Computed values

Crystal & Space group & Theory & Real permittivity ε′ at 633 nm & Dielectric loss factor ε″ at 633 nm wavelength \\
\hline
Ca3 N1 & P6₃/mcm, No. 193 & r²SCAN+rVV10 & -3.3 & 1.8 \\